Computed values

We ran r2SCAN+U on ferberite (FeWO4) (P2/c) and found that its theoretical least direct gap is 1.86 eV and its theoretical band gap with spin-orbit coupling is 1.79 eV.

When trigonal CsTl2Sb2Cl9 (P-3m1) is calculated with HSE06 hybrid DFT, the theoretical least direct gap is 2.84 eV, the theoretical band gap with spin-orbit coupling is 2.40 eV and the theoretical least direct gap with spin-orbit coupling is 2.64 eV.

We ran HSE06 hybrid DFT on monoclinic AgTaO2F2 (P2_1/m) and found that its theoretical least direct gap is 4.52 eV, its theoretical band gap with spin-orbit coupling is 4.27 eV and its theoretical least direct gap with spin-orbit coupling is 4.43 eV.

We ran HSE06 hybrid DFT on triclinic PdC10N2H8I2Cl2 (P-1) and found that its theoretical least direct gap is 3.64 eV, its theoretical band gap with spin-orbit coupling is 3.62 eV and its theoretical least direct gap with spin-orbit coupling is 3.62 eV.

We ran HSE06 hybrid DFT on trigonal PbScInCl6 (P312) and found that its theoretical least direct gap is 3.89 eV, its theoretical band gap with spin-orbit coupling is 3.50 eV and its theoretical least direct gap with spin-orbit coupling is 3.63 eV.

We ran HSE06 hybrid DFT on triclinic MnV(P2O7)2 (P1) and found that its theoretical least direct gap is 1.86 eV.

We ran HSE06 hybrid DFT on trimeric TcOF4 and found that its theoretical least direct gap is 3.45 eV.

We ran HSE06 hybrid DFT on orthorhombic Rb2ZrO3 (Cmcm) and found that its theoretical least direct gap is 5.13 eV and its theoretical band gap with spin-orbit coupling is 5.09 eV.

When cubic Ra2SmBiO6 (Fm-3m) is calculated with HSE06 hybrid DFT (remark: 4f levels left out), the theoretical least direct gap is 3.72 eV, the theoretical band gap with spin-orbit coupling is 3.72 eV and the theoretical least direct gap with spin-orbit coupling is 3.74 eV.

We ran HSE06 hybrid DFT on Li2Pb2US6 (C2/m) and found that its theoretical least direct gap is 2.03 eV, its theoretical band gap with spin-orbit coupling is 1.80 eV and its theoretical least direct gap with spin-orbit coupling is 1.80 eV.

When monoclinic Rb2YScTe4 (P2/m) is calculated with HSE06 hybrid DFT, the theoretical least direct gap is 1.76 eV, the theoretical band gap with spin-orbit coupling is 1.44 eV and the theoretical least direct gap with spin-orbit coupling is 1.44 eV.

When CsPa2Br8 (P-1) is calculated with HSE06 hybrid DFT, the theoretical least direct gap is 1.67 eV.

When YWN3 (Cmcm) is calculated with HSE06 hybrid DFT, the theoretical least direct gap is 2.52 eV, the theoretical band gap with spin-orbit coupling is 2.08 eV and the theoretical least direct gap with spin-orbit coupling is 2.54 eV.

We ran HSE06 hybrid DFT on trigonal K2Mg2Ge2O7 (P-31m) and found that its theoretical least direct gap is 5.45 eV and its theoretical band gap with spin-orbit coupling is 5.44 eV.

We ran HSE06 hybrid DFT on triclinic AgNb2F12 (P-1) and found that its theoretical least direct gap is 3.26 eV.

When tetragonal Cs2RbTaTe4 (I-42m) is calculated with HSE06 hybrid DFT, the theoretical least direct gap is 2.11 eV, the theoretical band gap with spin-orbit coupling is 1.95 eV and the theoretical least direct gap with spin-orbit coupling is 1.95 eV.